| crystal | system | method | remark | result |
|---|---|---|---|---|
| polar o-phase (Pca21) HfO₂ (011) film with 8 layers of metal ions and vacuum on both sides | polar axis: c, adsorbed H₂O: 2 per face, cell area: 37 Å² | r2SCAN+rVV10 | not checked against measurements | polar displacement in the film's middle as a share of the bulk's (along the bulk's direction) 67 %; polar displacement of the cations relative to the anions in the film's middle (in-plane magnitude) 0.200 Å; polar displacement of the cations relative to the anions in the film's middle (toward the positive face) 0.073 Å |
| a free-standing (001) film of 8 cation layers cut from polar orthorhombic (Pca21) ZrO2 | polar axis c, with 2 H2O taken up on each face and 1 × (H⁺ taken off on the positive face and H⁺ added on the negative face) per 27 Å² cell | r2SCAN+rVV10 | not checked against measurements | polar displacement in the film's middle as a share of the bulk's (along the bulk's direction) 108 %; polar displacement of the cations relative to the anions in the film's middle (in-plane magnitude) 0.003 Å; polar displacement of the cations relative to the anions in the film's middle (toward the positive face) 0.312 Å |
| a free-standing (111) film of 5 cation layers cut from polar orthorhombic (Pca21) Hf0.5Zr0.5O2 | polar axis c, Hf and Zr in alternate planes, with 1 × (Cl⁻ added on the positive face and H⁺ added on the negative face) per 45 Å² cell | r2SCAN+rVV10 | not checked against measurements | polar displacement in the film's middle as a share of the bulk's (along the bulk's direction) 104 %; polar displacement of the cations relative to the anions in the film's middle (in-plane magnitude) 0.241 Å; polar displacement of the cations relative to the anions in the film's middle (toward the positive face) 0.177 Å |
| a free-standing (10-10) film of 8 cation layers cut from wurtzite (P63mc) ZnO | bare | r2SCAN+rVV10 | not checked against measurements | polar displacement in the film's middle as a share of the bulk's (along the bulk's direction) 100 %; polar displacement of the cations relative to the anions in the film's middle (in-plane magnitude) 0.627 Å; polar displacement of the cations relative to the anions in the film's middle (out-of-plane magnitude) 0.000 Å |
| unsupported (101̄0) nanosheet of 6 cation layers taken from the wurtzite polymorph of GaN (P6_3mc) | pristine surface | r2SCAN+rVV10 | not checked against measurements | polar displacement in the film's middle as a share of the bulk's (along the bulk's direction) 101 %; polar displacement of the cations relative to the anions in the film's middle (in-plane magnitude) 0.644 Å; polar displacement of the cations relative to the anions in the film's middle (out-of-plane magnitude) 0.000 Å |
| unsupported (0001) nanosheet of 3 cation layers taken from the wurtzite polymorph of AlN (P6_3mc) | (2×2) surface cell, OH⁻ on the positive face and H⁺ on the negative face, 3 of each added per 33 Å² | r2SCAN+rVV10 | not checked against measurements | polar displacement in the film's middle as a share of the bulk's (along the bulk's direction) 121 %; polar displacement of the cations relative to the anions in the film's middle (in-plane magnitude) 0.034 Å; polar displacement of the cations relative to the anions in the film's middle (toward the positive face) 0.713 Å |